DFT-PBEsol run on CsLuTeSe (R3m) finished: elastic constant C33 = 72.90 GPa, elastic constant C44 = 21.02 GPa, Poisson's ratio (Hill average) = 0.253, longitudinal speed of sound in a polycrystal = 3.111 km/s, transverse speed of sound in a polycrystal = 1.790 km/s, elastic Debye temperature = 184.2 K